Computed values

GGA-PBEsol gives BaAg$_2$SnS$_2$Se$_2$ (space group C2, No. 5) a lattice constant a of 10.67 Å, a lattice constant b of 7.240 Å, a lattice constant c of 6.917 Å, a density of 5.604 g/cm³, a mean distance to the nearest neighbour of 2.560 Å and a β of the conventional cell of 129.7 °.

GGA-PBEsol predicts that Tl$_2$HgSiSe$_4$ (space group I$\bar{4}$2m, No. 121) (at 1 GPa) has a theoretical band gap of 0.54 eV.

GGA-PBEsol predicts that Sr$_5$TeS$_3$Se (space group Cm, No. 8) has a mean electronic relative permittivity of 5.310 and a long-wavelength refractive index (mean over directions) of 2.304.

HSE06 predicts that Zr2Ag2AlGa (space group P-6m2) (remark: doubtful: the cell and its end members may not have kept one structure) has an energy of mixing from ZrAgAl and ZrAgGa in the P-6m2 structure of 0.176 meV/atom.

HSE06 predicts that Nb$_2$Pt$_3$ (space group I4/mmm, No. 139) has a theoretical band gap of 0.00 eV.

PET-OMat-S (machine-learned potential) predicts that Ga4Al2PSb5 (space group P3m1) (remark: without LO-TO splitting) has a top optical phonon of 336 cm⁻¹.

SG4 predicts that Ga5P4Sb (space group Imm2) (remark: doubtful) has a mean electron mass of 0.30 electron masses.

PET-OMat-S (machine-learned potential) predicts that IrPSe (space group P213) has a longitudinal speed of sound in a polycrystal of 5.691 km/s, a transverse speed of sound in a polycrystal of 3.357 km/s and an elastic Debye temperature of 433.0 K.

HSE06 predicts that BaPdPO6 (space group P312) has a bulk modulus of 120 GPa.

HSE06 gives K4Li4SeSTe2 (space group I4mm) a highest zone-centre vibration of the computed cell of 386.5 cm⁻¹ and an energy of mixing from K2Li2SeTe and K2Li2STe in the P4mm structure of -0.247 meV/atom.

GGA-PBEsol predicts that SrCu$_2$O$_2$ (space group I4$_1$/amd, No. 141) (+1.6% uniaxial strain along [110]) has an energy relative to the unstrained cell of 0.663 meV/atom and a uniaxial stress, positive in tension of 0.926 GPa.

HSE06 gives PbCd2ZnSe4 (space group Pm) (-1.2% biaxial strain in the (001) plane) a theoretical band gap of 1.46 eV.